| compound | symmetry | case | method | remark | result |
|---|---|---|---|---|---|
| (111)-oriented aluminum with 1.2 × 10¹⁴ chlorine atoms/cm² added to its bare surface | - | recoil ejection of AlCl from the surface, kick along the outward normal to the group fragment of 1 Al and 1 Cl as a whole, which has 6 Al-Al bonds to the surface and whose Al lies 2.18 Å below the highest atom, 0.83 nm² cell at 0 K, one trajectory after a recoil of 2.819 eV | r²SCAN molecular dynamics | - | greatest force pulling the fragment of 1 Al and 1 Cl back 1.48 eV/Å; rise of the fragment of 1 Al and 1 Cl at the greatest force 1.55 Å; angle of its flight from the normal (as the fragment of 1 Al and 1 Cl comes clear) 2 degrees; kinetic energy of its lateral motion (as the fragment of 1 Al and 1 Cl comes clear) 0.00 eV; kinetic energy of its rotation and vibration (as the fragment of 1 Al and 1 Cl comes clear) 0.01 eV; kinetic energy of the slab (as the fragment of 1 Al and 1 Cl comes clear) 0.11 eV |
| NH<sub>2</sub>/NH-terminated β-Si<sub>3</sub>N<sub>4</sub>(0001) with 6.0 NH<sub>2</sub> nm⁻² and 6.0 NH nm⁻² | - | O atom (in C6H14O3V; bonded to V) of the adsorbed product of the step N-H* + VO(OiPr)3 → N-VO(OiPr)2* + iPrOH, surface coverage 0.67 nm⁻² | r²SCAN ΔSCF on r²SCAN+rVV10 geometries | not checked against measurements; the product may have lower forms; less sure, as electrons probably drifted into a level that the hole pulls down | core-level O 1s binding-energy shift (relative to O bonded to V in gaseous VO(OiPr)3) -1.65 eV; final-state (screening) part of the O 1s shift (relative to O bonded to V in gaseous VO(OiPr)3) -1.11 eV |
| cubic scandium(III) oxide | Ia-3 | sodium atom occupying a scandium lattice site, substitutional site 8a, coordination number 6 with O ligands, mean bond length at the site 2.12 Å | r²SCAN | - | Na–O nearest-neighbour bond length for charge +2 2.13 angstrom; Δr(Na) from the lattice site, q = +2 0.66 angstrom; Na–O nearest-neighbour bond length for charge -1 2.27 angstrom; Δr(Na) from the lattice site, q = -1 0.05 angstrom |
| Sn substituted at the Nb position in non-crystalline Ni<sub>60</sub>Nb<sub>40</sub> | - | averaged over sites | RPBE on r²SCAN geometries | not checked against measurements; a learned potential made the glass; only 2 sites gave a value; sites were chosen for an easy hop of the host's atom | vacancy-mediated migration barrier into an adjacent Nb vacancy 0.41 eV |
| hydroxylated α-cristobalite SiO<sub>2</sub>(101) (single silanols, 4.9 OH/nm²) | - | reaction O-AlMe2* + glycol → O-AlMe(OCH2CH2OH)* + CH4 (co-reactant's ligand exchange; following O-H* + AlMe3 → O-AlMe2* + CH4; the grafted Al is bonded to one O and one OH of the surface), 1.63 nm² supercell | transition-state theory on r²SCAN+rVV10 | this method missed its lab check on barriers | log10 of the first-order rate constant in s⁻¹ for barrier crossing from the adsorbed state at 100 °C 3.7; log10 of the first-order rate constant in s⁻¹ for barrier crossing from the adsorbed state at 200 °C 5.4; log10 of the first-order rate constant in s⁻¹ for barrier crossing from the adsorbed state at 300 °C 6.5; log10 of the first-order rate constant in s⁻¹ for barrier crossing from the adsorbed state at 400 °C 7.3 |
| wurtzite gallium(III) nitride | - | arsenic atom occupying a nitrogen lattice site next to a boron atom occupying a gallium lattice site, charge +4, C1 symmetry, local vibrational mode: the 5th highest of 5 found about its light atoms, in a phonon gap | r²SCAN | its lab check passed, but had no case like this; further local modes may be missing | ν<sub>harm</sub> 383 cm-1; mode wavenumber in the harmonic approximation (defect B as B-10 rather than B-11) 386 cm-1 |
| gas-phase abstraction by CH<sub>3</sub> from Ir(EtCp)(CO)2, giving Ir(cyclo[C(CHCH<sub>3</sub>)CHCHCHCH])(CO)<sub>2</sub> and CH<sub>4</sub> | - | - | transition-state theory with Eckart tunneling on PBE0-D3(BJ)//ωB97X-D3(BJ) | not checked against measurements | log₁₀ of the second-order rate constant (cm³ molecule⁻¹ s⁻¹) in the infinite-pressure limit at 100 °C -15.9; log₁₀ of the second-order rate constant (cm³ molecule⁻¹ s⁻¹) in the infinite-pressure limit at 200 °C -15.5; log₁₀ of the second-order rate constant (cm³ molecule⁻¹ s⁻¹) in the infinite-pressure limit at 300 °C -15.1; log₁₀ of the second-order rate constant (cm³ molecule⁻¹ s⁻¹) in the infinite-pressure limit at 400 °C -14.7 |
| single Re atom on freestanding GaS monolayer with one S vacancy in the top S layer | - | relaxed adsorption geometry, approach from above | r²SCAN+rVV10 | this method missed its lab check | z coordinate relative to the sheet's mid-plane 2.68 angstrom |